First-principles data

RPBE ΔSCF on r2SCAN+rVV10 geometries run on bare (111)-oriented rhodium surface, surface Rh atom (bonded to 9 Rh, and to 2 C of the adsorbate; 0.2 Å above the adsorbate-free surface's top heavy atom; one of 2 alike) beside intact adsorbed thiophene, coverage = 1.01/nm2 (remark: its lab check passed, but had no case like this; at best metastable, as a reacted form is lower) finished: core-level Rh 3d5/2 binding energy (from the Fermi level, calibrated to one measured line) = 307.25 eV, core-level Rh 3d5/2 binding-energy shift (relative to the substrate's own line) = 0.03 eV